DFT results

Stillinger-Weber (force field) predicts that ordered Cd$_{0.5}$Zn$_{0.5}$Te$_{0.25}$Se$_{0.75}$ [R3m, no. 160] (remark: doubtful: the cell and its end members may not have kept one structure) has a formation energy referenced to the R3m phases of CdZnTe$_{2}$ and CdZnSe$_{2}$ of 36.97 meV/atom. PW91 gives ordered Cd$_{0.5}$Zn$_{0.5}$Te$_{0.75}$Se$_{0.25}$ [R3m, no. 160] (remark: doubtful: it includes the strain energy of another functional's geometry) a formation energy referenced to the R3m phases of CdZnTe$_{2}$ and CdZnSe$_{2}$ of 32.37 meV/atom.